## V_N in a TiN(001)-electrode stack of amorphous ZrO$_{2}$, site in the electrode's interface layer (interface 1), CN(Ti) = 5, 8.6×10¹³ cm⁻²
DFT-PBEsol results
remark: one site in one model; not checked against measurements
E^f at E$_{F}$ of the metal electrode, vs. N$_{2}$ molecules: 2.81 eV

## N_i in an a-HfO$_{2}$ stack between TiN(001) electrodes with 5.2 O/nm² in excess, 1.2 Å from the terminating plane of the electrode at interface 1, density per area 8.6×10¹³ cm⁻²
DFT-r2SCAN results
remark: one site in one model; includes another atom's leaving its site; includes a wider rearrangement of the stack; not checked against measurements
E^f at E$_{F}$ of the metal electrode, vs. N$_{2}$ molecules: 1.24 eV